{"compound": "product complex of the gas-phase protolysis Ru(acac)2(CO)2 + HCl → Ru(acac)Cl(CO)2 + Hacac", "system": "singlet; Hacac: acetylacetone (enol), acac: acetylacetonate", "method": "r2SCAN-D4//ωB97X-D3(BJ)", "remark": "not checked against measurements", "ΔH_298 with respect to the isolated reactants [kJ mol⁻¹]": -40.4}
{"compound": "pre-reactive complex for the oxidative addition reaction Ru(PF₃)₄ + HCl → RuHCl(PF₃)₄ in the gas phase", "system": "calculated as a singlet", "method": "PBE0-D3(BJ)//ωB97X-D3(BJ)", "remark": "not checked against measurements", "ΔH_298 with respect to the isolated reactants [kJ mol⁻¹]": -47.5}
{"compound": "entrance-channel complex for gas-phase formation of Al(SiHClCH₃)(CH₃)Cl from Al(CH₃)₂Cl and SiHCl by insertion", "system": "calculated as a singlet", "method": "PBE0-D3(BJ)//ωB97X-D3(BJ)", "remark": "not checked against measurements", "ΔH_298 with respect to the isolated reactants [kJ mol⁻¹]": -114.1}
{"compound": "the product complex of the gas-phase ligand exchange Mo(CH3)2F4 + Al(CH3)3 → Mo(CH3)3F3 + Al(CH3)2F", "system": "singlet", "method": "r2SCAN-D4//ωB97X-D3(BJ)", "remark": "not checked against measurements", "ΔH_298 with respect to the isolated reactants [kJ mol⁻¹]": -191.5}